formula  space group  method  remark  ΔEf [eV/atom]
Cd4 Hg2 S1 Se2 Te3  C2, No. 5  r2SCAN+D3(BJ)  -  -0.47
Ir1 Nb1 O9 W1  P3m1, No. 156  hybrid DFT (HSE06)  -  -1.46
In1 La1 Pt4  F-43m, No. 216  MS-B86bl  -  -0.85
Ni1 P1 Pd1  P-62m, No. 189  rMS-RPBEl  -  -0.46
Co1 Li2 S4 Sn1  I-42m, No. 121  DFT (LDA)  doubtful: it includes the strain energy of another functional's geometry  -0.74
F8 Sr1 Y2  C2/m, No. 12  SCAN  doubtful: it includes the strain energy of another functional's geometry  -4.43
Au1 Cu1 Ti4  P4/mmm, No. 123  hybrid DFT (HSE06)  doubtful: it includes the strain energy of another functional's geometry  -0.23
Al3 In4 N1 P6  R3m, No. 160  r2SCAN+rVV10  -  -0.36
Ba2CaB2O6  R-3m  DFT (r2SCAN)  -  -3.10
Fe4As3PTe4  P1  DFT (LDA)  doubtful: it includes the strain energy of another functional's geometry  -0.43
Al1 In1 P1 Sb1  R3m, No. 160  DFT (LDA)  doubtful: it includes the strain energy of another functional's geometry  -0.15
Ga1 Sc2 Ti1  P4/mmm, No. 123  optB86b-vdW  -  -0.28